DFT results

r2SCAN+rVV10 predicts that a freestanding (101)-oriented ZrO2 thin film 8 cation layers thick, cut from the ferroelectric orthorhombic Pca2_1 phase (polar axis along c, 3 NH3 adsorbed on each surface per 37 Å² cell) (remark: not checked against measurements; the bare film is only metastable; it may have no barrier to the lower form; sensitive to the arrangement of H; only metastable) has an ionization potential change ΔI compared with the bare slab (bulk valence band top to vacuum level, both faces averaged) of -2.00 eV.